{"compound": "Ti5Mo", "space_group": "Cmmm", "system": "at the lattice parameters of V5Mo", "method": "DFT (PBEsol)", "mean density of states in a window of roughly ±0.2 eV centred on E_F [states/eV per atom]": 1.391}
{"compound": "TiMo7", "space_group": "P4/mmm", "method": "HISS", "remark": "doubtful: the k-mesh, or the interpolation on it, may be too coarse", "mean density of states in a window of roughly ±0.2 eV centred on E_F [states/eV per atom]": 0.359}